Computed values

According to r²SCAN, a Be dopant on a Ga site next to a S dopant on an As site in GaAs (charge 0, C3v symmetry, atom: the defect's Be, with 1 S and 3 As as neighbours) has an on-site force constant along the stiffest axis (all other atoms fixed) of 6.96 eV/Å², a self-force constant along the middle principal axis with the rest of the lattice frozen of 6.95 eV/Å² and a smallest eigenvalue of the on-site force-constant matrix with all other atoms held fixed of 3.94 eV/Å². At the LAK on r²SCAN geometries level, an O atom (bonded to 2 Ga and 1 Zn; 3.35 Å from the defect) at interstitial H (charge +1; as a hydroxyl; nearest metals Zn at 2.4 Å, Ga at 2.4 Å, Ga at 2.6 Å, Zn at 2.6 Å and Ga at 2.8 Å) in amorphous Ga-Zn oxide (Ga:Zn = 2:1) (remark: such values missed their lab check; a learned potential made the glass; includes a lasting rearrangement of the glass) shows a nuclear quadrupole coupling constant C_Q of ¹⁷O of 4.99 MHz. At the rev-vdW-DF2 level, the reaction Hf(NH2)(Cp)* → Hf(NH2)* + (Cp)* on Hf/N-terminated HfN(100) (remark: the saddle has no imaginary mode on a rigid slab; close to its periodic image, so may depend on the cell's size; DFT didn't follow the whole path) shows a TS Hf···C distance (bond cleavage) of 5.09 Å, a net Bader charge on the adsorbate in the activated complex of -0.68 e and a zero-point energy contribution to the forward activation barrier of -0.05 eV. At the DD-r²SCAN level, a C dopant on an O site in HfZrO4 in Pc, #7 (O site, 2 Hf + 2 Zr neighbours at a mean 2.19 Å, net moment 0 μB at charge +2 and 1 μB at charge +1, metastable form at charge +2) (remark: one charge is never the lowest (negative U); such values missed their lab check) shows a vertical transition energy for radiative electron capture, initial charge state +2 of 1.88 eV and an E_abs for electron photoemission to the conduction band from q = +1 (vertical) of 4.69 eV. According to r²SCAN, nitrogen-substituted HfO2 in the antipolar orthorhombic Pbca structure (3.12% of anion sites substituted, compensating vacancies on 1.56% of oxygen sites) (Hf32O61N2 cell, energetically most favorable orientation of this phase when held to the polar phase's (111) plane at 0% equibiaxial strain) (remark: not checked against measurements) has a smallest pseudocubic lattice constant of 5.014 Å, an intermediate axis length of the pseudocubic unit cell of 5.089 Å and a longest pseudocubic lattice parameter of 5.230 Å. According to r²SCAN+rVV10, a C atom (in CH3; bonded to 3 H, and to 2 Cu of the surface) of the adsorbed product of the step AlMe3 → AlMe2* + Me* on clean Cu(100) surface (surface coverage 0.99 nm⁻²) (remark: the product may have lower forms) has a smallest bonded C–H distance of 1.09 Å, a longest C-H bond distance of 1.11 Å, a minimum adsorbate–substrate bond length d(C–Cu) of 2.06 Å, a longest C–Cu bond length to the surface of 2.16 Å and a vertical offset Δz from the highest non-H atom of the pre-adsorption surface of 1.8 Å. According to r²SCAN, Be diffusion via vacancies in RuSi in Pm-3m, #221 (substitutional on the Si site, paired with V_Si) (remark: this method missed its lab check; may not be converged with the cell's size) has a diffusion activation energy at constant vacancy concentration of 2.40 eV. At the RPBE level, O diffusion along the coincidence interface of Ru(0001) with Si-terminated 3C-SiC(111) (4:3 coincidence cell, rotation angle 30°, SiC strained by 1.4% and 1.4%) (remark: the same calculation in r2SCAN missed its lab check; an idealized interface) shows an interstitial O migration energy along [2-1-10] of 1.49 eV and an interstitial O migration energy along [01-10] of 1.49 eV. According to r²SCAN, Ba on Hf's site next to Nb on Hf's site in monoclinic HfO2 in P21/c (charge -1) (remark: such values missed their lab check) has an initial-state O 1s BE shift vs. pristine bulk (one atom, 1.3 Å from defect center) of 0.01 eV, an initial-state O 1s BE shift vs. pristine bulk (one atom, 1.5 Å from defect center) of 0.32 eV, an initial-state O 1s BE shift vs. pristine bulk (one atom, 2.4 Å from defect center) of 0.36 eV, an initial-state O 1s BE shift vs. pristine bulk (one atom, 2.7 Å from defect center) of -0.17 eV, an initial-state O 1s BE shift vs. pristine bulk (one atom, 2.8 Å from defect center) of -0.91 eV and an initial-state O 1s BE shift vs. pristine bulk (one atom, 3.0 Å from defect center) of -0.51 eV. According to rev-vdW-DF2, the band of the Si-O stretch of OH bonded to Si (mixed with the bend of OH bonded to Si; motion of the slab's own bonds; the highest in wavenumber of 3 such; one mode per cell) at the reacting site after the step O-HfBr3* + H → O-HfBr2* + HBr (earlier: HfBr4 binds at O-H and loses Br as HBr) on Q³ α-cristobalite SiO2(101) surface (4.9 SiOH nm⁻²) (1.6 nm² per periodic cell) (remark: the product may have lower forms) has a d_avg of the bonds involved in the stretching mode of 1.633 Å. According to r²SCAN, an O atom (bonded to 2 In and 1 Ga; 3.54 Å from the defect) at interstitial H (charge -1; as a hydroxyl; nearest metals Ga at 2.7 Å, Ga at 2.7 Å, In at 2.8 Å, In at 2.8 Å and Ga at 3.2 Å) in amorphous In-Ga oxide (In:Ga = 3:1) (remark: such values missed their lab check; a learned potential made the glass; metals trap two of the electrons, and in HSE06 such forms are almost never as stable as charge +1; includes a lasting rearrangement of the glass) has a nuclear quadrupole coupling constant C_Q of ¹⁷O of 4.72 MHz and an asymmetry parameter η of the electric field gradient tensor of 0.48. According to r²SCAN, an In atom (bonded to 5 O; 2.69 Å from the defect) at interstitial H (charge -1; as a hydroxyl; nearest metals Zn at 2.6 Å, In at 2.7 Å, In at 3.0 Å, In at 3.1 Å and In at 3.1 Å) in amorphous In-Ga-Zn-O (In:Ga:Zn = 2:1:1) (remark: such values missed their lab check, which had only other elements; a learned potential made the glass; metals trap two of the electrons, and in HSE06 such forms are almost never as stable as charge +1; includes a lasting rearrangement of the glass; the sign means little, as η is near 1) has a nuclear quadrupole interaction constant C_Q(¹¹⁵In) of -206 MHz and an asymmetry parameter η of the electric field gradient tensor of 0.91. At the TASK level, Hf on Si's site near the interface of pseudomorphic Si0.75Ge0.25 on Si(001) (depth 2.0 Å in Si (interface 1), site coordinated by 4 Si) (remark: one site in one model; shallow levels aren't counted) shows a stable charge state across the Si0.75Ge0.25 band gap of 0.00 e. At the r²SCAN level, an O atom (bonded to 3 In and 2 Zn; to 2 In and 2 Zn without the defect; 3.18 Å from the defect) at an O vacancy holding one H (charge +1; as H on metal; the missing O was bonded to 3 In and 2 Zn; nearest metals Zn at 1.9 Å, In at 2.1 Å, In at 2.5 Å, In at 2.7 Å and Zn at 2.7 Å) in amorphous indium zinc oxide with an atomic In:Zn ratio of 1:2 (remark: not checked against measurements; a learned potential made the glass; without the cell's charged background, about 0.2 eV higher per unit of positive charge; with the core hole its sign may differ) shows an initial-state O 1s core-level binding energy shift relative to the O average in the defect-free film of 0.37 eV and a ΔE_B(O 1s, initial state) with respect to the same site in the defect-free cell of 0.34 eV. At the optB88-vdW//rev-vdW-DF2 level, MoCl4(ads) → MoCl3(ads) + Cl(ads) on tetragonal MoSi2(110) (Mo/Si termination) (remark: the same calculation in rev-vdW-DF2 missed its lab check) shows an activation energy from the adsorbed reactant of 0.63 eV and a transition-state energy relative to the gas-phase reactant of -4.36 eV. At the PBEsol on HSE06 geometries level, a C dopant on a N site next to a Ge dopant on an Al site in AlN (charge +1, spin 1/2, about Cs symmetry, nucleus: C with 1 Ge at 1.89 Å and 3 Al at 1.97 to 2.10 Å, part of the defect and with the most spin) shows an isotropic HFCC for ¹³C of 28.4 MHz, an axial component b of the carbon-13 hyperfine tensor (A∥ = a + 2b) of 45.5 MHz and a local spin population from Voronoi analysis of 0.505 electrons. At the RPBE//rev-vdW-DF2 level, the reaction AlH2(Cp)* → AlH2* + (Cp)* on Al-terminated D023-ZrAl3(110) (remark: this method puts whole depositions too far uphill) shows a ΔE of reaction with adsorbates at infinite separation of 0.34 eV. At the rev-vdW-DF2 level, Rh(Me-amd)(CO)2 adsorbed on Rh(111) precovered with 5.7 NH per nm² (1.57 nm² cell, Me-amd: N,N'-dimethylacetamidinate) (remark: this method missed its lab check on clean surfaces) shows an adsorption energy E_ads (negative = bound) of -2.35 eV. According to PBEsol on HSE06 geometries, a Cl dopant on an O site next to a Mg dopant on a Ga site in monoclinic Ga2O3 (charge +1, spin 1/2, on the O site with 3 Ga at a mean 1.91 Å and the Ga site with 6 O at a mean 2.00 Å, about C1 symmetry, nucleus: Ga with 4 O at 1.81 to 1.92 Å, 1.92 Å from the atom with the most spin) (remark: the isotropic part lacks core polarization) has an A_iso(⁶⁹Ga) of -60.6 MHz and a ⁶⁹Ga anisotropic hyperfine parameter b (A∥ = a + 2b) of 1.89 MHz. At the r²SCAN ΔSCF on r²SCAN+rVV10 geometries level, a Cl atom (bonded to Si; 3.8 Å above the adsorbate-free surface's top heavy atom) of intact adsorbed SiCl4 on bare monoclinic-phase ZrO2 (-111) substrate (surface coverage 0.75 nm⁻²) (remark: its lab check passed, but had no case like this; at best metastable, as a reacted form is lower) shows a Cl 2p3/2 core-level binding energy (CLBE, from the surface's pre-adsorption vacuum level, aligned to one measured peak) of 203.63 eV. At the HISS level, a Si vacancy near the SiO2/relaxed Si0.25Ge0.75(001) interface (Si0.25Ge0.75 side of interface 1, d = 8.0 Å, NN = 3 Ge + 1 Si) (remark: one site in one model; one charge is only metastable; includes a wider rearrangement of the stack; not converged with the cell's size; the same calculation in HSE06 missed its lab check) shows an ε(-3/-4) − E_VBM, Si0.25Ge0.75 of 1.43 eV. At the optB86b-vdW level, a vertically stacked bilayer of HfSSe over GaSe (HfSSe ordered Se-Hf-S from below) in AbbA CaB stacking (site order bottom to top, uppercase = anion, coherently strained layers) (remark: not checked against measurements; sensitive to the choice of valence shells) shows a stacking energy relative to AbbA BcA of 11.72 meV per unit cell and a perpendicular distance between facing atomic planes of neighbouring layers of 3.210 Å. At the rev-vdW-DF2 level, CH3O on Al-terminated NiAl(100) shows a minimum adsorbate–surface O–Al distance of 1.91 Å, a r(C–H) within the adsorbate of 1.10 Å and a r(C–O) within the adsorbate of 1.44 Å. According to r²SCAN, an O atom (bonded to 2 In and 1 Zn; 3.66 Å from the defect) at an O vacancy with one H 2.3 Å away (charge -1; as H on metal; the missing O was bonded to 3 In and 1 Ga; the metals nearest to the vacant site are In at 1.9 Å, In at 1.9 Å, Ga at 2.1 Å, In at 2.6 Å and Ga at 3.6 Å) in amorphous InGaZnO4 (remark: such values missed their lab check; a learned potential made the glass; it may ionize in a larger cell; metals trap two of the electrons, and in HSE06 such forms are almost never as stable as charge +1) has a nuclear quadrupole coupling constant C_Q of ¹⁷O of 3.77 MHz and an asymmetry parameter η of the electric field gradient tensor of 0.86. At the ωB97M-V/C-PCM//B3LYP-D4 level, aqueous Si-N scission of Si(NH2)2(OH)-NH2 (SiN cluster model) by 2 HF (associative route in 1 M pre-associated etchant with 3 extra explicit solvent waters) (remark: this method missed its lab check; ωB97M-V's Si-N barriers are far below those from measured etch rates) shows a Gibbs free energy of activation ΔG‡ at 25 °C for the greatest climb from the reactants or any previously reached minimum of 43.8 kJ mol⁻¹ and a decadic logarithm of the Eyring–Polanyi rate per bond in s⁻¹ at 25 °C with the pre-formed etchant complex at 1 mol dm⁻³ of 5.1. At the r²SCAN on HSE06 geometries level, a N dopant on an O site next to a N dopant on an O site in bixbyite Y2O3 (charge -1, spin 1/2, about C2 symmetry, nucleus: N with 4 Y at 2.25 to 2.35 Å, part of the defect and with the most spin, mean of 2 alike) (remark: this charge is never the stable one; in a test radical the isotropic part was over 25% off the all-electron value) shows an isotropic hyperfine parameter A_iso of ¹⁴N of 29.1 MHz and an axial part b of the ¹⁴N hyperfine interaction (A∥ = a_iso + 2b) of 21.4 MHz. According to rev-vdW-DF2, a layer of adsorbed NH2 on aluminum-terminated Ni2Al3 (10-11) (slab cell with a surface area of 1.21 nm²) (remark: not checked against measurements) has an average formation energy per adsorbate at a coverage of 0.8 nm⁻², relative to gas-phase NH3 and H2 of -1.64 eV, an average formation energy per adsorbate at a coverage of 4.1 nm⁻², relative to gas-phase NH3 and H2 of -1.36 eV, an average formation energy per adsorbate at a coverage of 5.8 nm⁻², relative to gas-phase NH3 and H2 of -1.19 eV, an average formation energy per adsorbate at a coverage of 8.3 nm⁻², relative to gas-phase NH3 and H2 of -1.08 eV and an average formation energy per adsorbate at a coverage of 9.9 nm⁻², relative to gas-phase NH3 and H2 of -0.99 eV. At the r²SCAN+rVV10 level, the VN/Al0.86B0.14N/VN stack in short circuit ((0001)-oriented wurtzite film, N-terminated (111) electrodes) (N = 8 cation planes, ordered alloy, minority cation in zigzag chains, rock-salt VN strained to the film, single domain, planes counted from the interface the polarization is directed away from) (remark: not checked against measurements; an electrode reconstructed; an interface reacted) shows a layer-averaged cation Bader charge (cation layer 1) of 2.37 e, a layer-averaged cation Bader charge (cation layer 2) of 2.37 e, a layer-averaged cation Bader charge (cation layer 3) of 2.37 e, a layer-averaged cation Bader charge (cation layer 4) of 2.37 e, a layer-averaged cation Bader charge (cation layer 5) of 2.37 e and a layer-averaged cation Bader charge (cation layer 6) of 2.37 e. At the r²SCAN ΔSCF level, an O atom (neighbours Ga at 1.95 Å (which has 5 O), Zn at 1.96 Å (4 O), Zn at 2.00 Å (4 O), In at 2.10 Å (4 O)) in amorphous In-Ga-Zn-O (In:Ga:Zn = 2:1:2) (quenched structure 7, no defects) (remark: not checked against measurements; a learned potential made the glass) shows a XPS chemical shift ΔE_b of the O 1s level relative to its mean in the defect-free film of 0.58 eV. According to ωB97X-D3(BJ), the transition state of the gas-phase ligand exchange Ru(C2H5)Cp(CO)2 + GeH4 → RuHCp(CO)2 + GeH3CH2CH3 (singlet pathway) has a breaking Ru–C bond length of 2.35 Å, an order of the breaking ruthenium-carbon bond from Mayer analysis of 0.43, a breaking Ge–H bond length of 2.15 Å, an order of the breaking germanium-hydrogen bond from Mayer analysis of 0.12, a bond-forming Ru···H distance of 1.56 Å and a Mayer bond order of the forming Ru-H bond of 0.79. According to PBEsol on rescaled r²SCAN geometries, an unsupported 5.08-nm-thick nanosheet with (110) faces, made of IrAl in Pm-3m, #221 (24-layer slab) has a density of states at the Fermi level of 0.209 states/(eV atom). According to r²SCAN, a free-standing 1.09 nm thick (112) film of NbP in I41md (10 atomic layers, unlike faces with the top one Nb-terminated, with 3.4 O atoms/nm² adsorbed in an ordered layer on the top face) (remark: this method missed its lab check on elements' work functions) has a mean work function φ (upper and lower surfaces) of 4.62 eV.